[DFT (LDA)] AgCuAuSn in #216 (remark: doubtful): density of states N(E) averaged over approximately E_F ± 0.2 eV = 0.221 states/eV per atom
[DFT (LDA)] CrPCl in #187, pressure: 2 GPa: density of states N(E) averaged over approximately E_F ± 0.2 eV = 0.784 states/eV per atom, spin polarisation near the Fermi level = 57.63 %, largest single-site spin moment (m_max) = 3.686 μB
[DFT-PBEsol] PbHgSe2 in #166 (remark: doubtful): density of states N(E) averaged over approximately E_F ± 0.2 eV = 0.192 states/eV per atom
[DFT-PBEsol] LaNdH6 in #166, +1.5% equibiaxial strain in (0001): density of states N(E) averaged over approximately E_F ± 0.2 eV = 0.218 states/eV per atom, spin polarisation near the Fermi level = 89.38 %, largest single-site spin moment (m_max) = 3.127 μB
[optB86b-vdW] Ta3Ge4Si2 in #5, [010]–[001] shear strain: +2.25%: density of states N(E) averaged over approximately E_F ± 0.2 eV = 0.385 states/eV per atom
[DFT (LDA)] In2SbBi in #99, +2.4% equibiaxial strain in (110) (remark: doubtful): density of states N(E) averaged over approximately E_F ± 0.2 eV = 0.271 states/eV per atom, energy difference ΔE with respect to the unstrained lattice = 6.047 meV atom⁻¹
[r2SCAN+D3(BJ)] ordered InP0.5Sb0.5 in #160: density of states N(E) averaged over approximately E_F ± 0.2 eV = 0.032 states/eV per atom
[vdW-DF-cx] simple cubic tin: density of states N(E) averaged over approximately E_F ± 0.2 eV = 0.573 states/eV per atom, Fermi velocity averaged over the Fermi surface = 13.26 10⁵ m/s, G_Hill = 15.70 GPa, VRH Young's modulus = 42.98 GPa, single-crystal elastic constant C11 = 126.3 GPa, single-crystal elastic constant C12 = 18.50 GPa; vs measured: Sn (β (tetragonal), I41/amd): shear modulus 20.6 GPa; Sn (β, I41/amd): Young's modulus 49.9 GPa (293 K)
[revPBE] TiPdZn2 in #225, [110] axis strained uniaxially by +2.4%: density of states N(E) averaged over approximately E_F ± 0.2 eV = 0.507 states/eV per atom, Fermi velocity averaged over the Fermi surface = 3.091 10⁵ m/s
[DFT-PBEsol] AgAl3 in #123, -3% (001) biaxial strain, out-of-plane dimension fixed (remark: doubtful): density of states N(E) averaged over approximately E_F ± 0.2 eV = 0.335 states/eV per atom, Fermi velocity averaged over the Fermi surface = 9.946 10⁵ m/s
[DFT (r2SCAN)] Ti3Nb3C4 in P3m1, on the lattice of Ti3V3C4: density of states N(E) averaged over approximately E_F ± 0.2 eV = 0.498 states/eV per atom
[DFT-PBEsol] SrCaFeBiO6 in F-43m (remark: not the ground state): density of states N(E) averaged over approximately E_F ± 0.2 eV = 0.299 states/eV per atom, spin polarisation near the Fermi level = -83.06 %, largest single-site spin moment (m_max) = 2.432 μB
[PBE+D3(BJ)] HfSSe in #187, pressure: 1 GPa (remark: doubtful): density of states N(E) averaged over approximately E_F ± 0.2 eV = 0.172 states/eV per atom
[DFT (r2SCAN)] Y2RhZn in #123, -3% equibiaxial strain in (001): density of states N(E) averaged over approximately E_F ± 0.2 eV = 0.593 states/eV per atom
[DFT-PBEsol] PdSb in F-43m: density of states N(E) averaged over approximately E_F ± 0.2 eV = 0.714 states/eV per atom, total-energy difference E − E_P63/mmc = 471.9 meV atom⁻¹
[DFT-PBEsol] CePdGa6 in #123 (remark: doubtful: the average over energy may be far from the value at the Fermi level itself, and can even change the other way): density of states N(E) averaged over approximately E_F ± 0.2 eV = 0.859 states/eV per atom